Computed values

AlIn2PTe3 [Cm] / PET-OMat-S (machine-learned potential) / polycrystalline shear modulus in the Voigt-Reuss-Hill approximation 16.78 GPa / modulus of elasticity (Hill average) 42.46 GPa / highest Γ-point phonon frequency of the simulation cell 350.3 cm^-1 / Voigt-Reuss-Hill Poisson ratio ν_VRH 0.266 / polycrystalline longitudinal elastic wave velocity v_l 3.249 km s⁻¹ / aggregate shear-wave velocity V_S 1.835 km s⁻¹
Hf3N2 [R-3m], on the lattice of Ti3N2 / DFT (r2SCAN) / basal-plane ρ_e-ph at 300 K 47.71 uOhm cm / phonon resistivity ρ_ph parallel to c at T = 300 K 23.95 uOhm cm / electron-phonon interaction constant lambda 0.595 / mean free path l_e of conduction electrons at 300 K 6.640 nm
W3Mo3Nb4Ta2 [Cm] / TM / average DOS within approximately ±0.4 eV of the Fermi level 0.767 states/eV per atom
Mo2BGa [P63/mmc] / DFT (PBEsol) / compression modulus 208 GPa
Cu2SiSe3 [Cmc21] / DFT (r2SCAN) / lowest optical-branch frequency at the BZ center (negative for an imaginary mode) 51.01 cm^-1 / average lattice thermal conductivity at 300 K 4.151 W/mK / κ_l,avg (300 K, no isotope scattering) 4.202 W/mK
strontium thioaluminate (SrAl2S4) [I422] / hybrid DFT (HSE06) / computed band gap 5.0 eV
MgHgSe2 [Pmc21], +2.4% biaxial strain in the (001) plane / MS2 / atomic volume 28 Å^3/atom
InGa4As5 [Imm2] / HLE16 / hole effective mass (harmonic mean over directions) 0.094 m0
Ca4SeTe3 [Cmmm], +3% uniaxial strain along [010], other dimensions held / DFT (PBEsol) / computed band gap 1.4 eV
Zn2MgSe2Te [P3m1] / DFT (r2SCAN) / volumetric mass density 4.699 g/cc / ⟨d_NN⟩ 2.522 Å / lattice parameter a 4.166 Å / lattice constant c 10.36 Å / ⟨d⟩ from the Mg site to its 4 NNs 2.660 Å
SnBe2GeP4 [I-4], -0.5% biaxial strain in the (001) plane / hybrid DFT (HSE06) / atomic volume 18 Å^3/atom
Ru2Zr2Ca [I4/mmm] / DFT (r2SCAN) (remark: without LO-TO splitting) / highest phonon wavenumber at q = 0 (without LO–TO splitting) 231 cm^-1